compound & system & method & remark & onset of the O K-edge absorption (where the cross-section reaches 0.25 Mb) [eV] & centroid of the O K-edge absorption (over 528 to 548 eV) [eV] & peak energy of the O K-edge absorption (1st of 2 peaks) [eV] & peak energy of the O K-edge absorption (2nd of 2 peaks) [eV] \\
\hline
low-density a-InGaZnO4 (ρ = 4.75 g/cm³) & O atom (of a hydroxyl; neighbours Zn at 1.91 Å (which has 3 O), Ga at 1.95 Å (4 O); H at 0.972 Å; 0.97 Å from the defect) at interstitial H (charge +1; as a hydroxyl; nearest metals Zn at 2.4 Å, Ga at 2.5 Å, Zn at 2.7 Å, Zn at 3.3 Å and Zn at 3.3 Å), spectral broadening 1 eV, measured ZnO peak used as the energy calibration standard & r2SCAN with a full core hole & such values missed their lab check; a learned potential made the glass; includes a lasting rearrangement of the glass & 533.70 & 539.33 & 536.6 & 544.7 \\